Calculated properties

At the r2SCAN meta-GGA level, CaGa2Rh2 in P4/nmm, #129 shows a nearest neighbours (Rh–Ga) of 2.46 Å and a nearest neighbours (Ca–Rh) of 3.16 Å. At the r2SCAN meta-GGA level, AgBPdPt2 in P4/mmm, #123 shows a nearest neighbours (Pt–B) of 2.07 Å, a nearest neighbours (Pd–B) of 2.12 Å and a nearest neighbours (Pd–Ag) of 2.93 Å.